Computed values

According to MACE-MPA-0 (machine-learned potential), AgCu3Sn3 [I4mm] has an elastic stiffness coefficient c44 of 0.32 GPa and a Poisson's ratio (Voigt–Reuss–Hill average) of 0.454.
At the HSE12 level, FeNi7B4 [Cmm2] shows an average DOS within approximately ±0.4 eV of the Fermi level of 0.201 states/eV per atom, a degree of spin polarisation around EF of -12.27 % and a maximum atom-resolved spin moment of 3.139 Bohr magnetons.
At the HSE06+D3 level, O2BrF [Cc] (at 1 GPa) shows a distance from bromine to the furthest atom in its first coordination sphere of 1.597 Å and a ΔV/V of -7.771 %.
According to PET-MAD-S 1.6 (machine-learned potential), CaK2I4 [C2/m] has a lowest optical-branch frequency at the BZ center (negative for an imaginary mode) of 36.28 1/cm.